DFT results

## TeSe₂ (space group C2), two-dimensional structure, 3 layers thick
HISS results
electron affinity: 3.6 eV

## CuAuCaGe₂ (space group I4̄m2), neutral Cu monovacancy (V_Cu), 25-atom simulation cell, with respect to the elemental phases
r²SCAN results
defect formation energy: 0.6 eV

## Sn₃Pb₃S₂Se₄ (space group P3̄m1), (101̄0) facet, 7.3 Å slab
r2SCAN+rVV10 results
remark: doubtful: it includes the strain energy of another functional's geometry
surface energy γ: 0.4 J/m²

## Al₃InBAs₅ (space group R3m), substitutional Ga on the In site (Ga_In), 1-in-4 replacement
r²SCAN results
a-axis lattice constant: 3.948 Å
lattice parameter c: 48.72 Å
mean distance between the dopant and its 4 nearest neighbours: 2.415 Å
atomic volume change ΔΩ/Ω_0: -1.273 %

## BiRuSb (space group P2₁/c), (110) facet, 8.7 Å slab
HLE16 results
WF: 5.0 eV

## Sn₂BeMgAs₄ (space group I4̄), (100) facet, 11.6 Å slab
r²SCAN results
valence band maximum below the vacuum level: 4.8 eV

## AgCuSb₂S₄ (space group Pmn2₁)
HSE results
average distance d_avg from Ag to the 4 nearest atoms: 2.562 Å

## Bi₂SrS₄ (space group R3̄m), substitutional Sn on the Bi site (Sn_Bi), 1-in-8 replacement
rMGGAC results
remark: doubtful
theoretical largest gap near E_F: 0.601 eV

## LiSnBr3, neutral Sn vacancy in a sheet, 20-atom cell
TASK results
theoretical largest gap near E_F: 2.206 eV
theoretical highest occupied to lowest unoccupied eigenvalue gap: 1.453 eV

## NiPdMgO₄ (space group Imma), substitutional Pt on the Pd site (Pt_Pd), 1-in-4 replacement
DFT-LDA results
electronic DOS in a window of about ±0.4 eV centered on the Fermi energy: 0.365 states/eV per atom
spin polarisation near the Fermi level: 27.98 %
M_tot per cell: 7.437 Bohr magnetons
maximum local spin moment: 1.389 Bohr magnetons

## Cd2Ge2PAs3 (space group C2)
PET-MAD-S 1.6+D3(BJ) (machine-learned potential) results
average volume per atom: 24 Å³/atom

## Pt₂SnSe₆ (space group P3̄1m), two-dimensional structure, 1 layer thick
r2SCAN+D3(BJ) results
remark: doubtful
direction-averaged hole mass m_h (harmonic mean): 0.697 m_0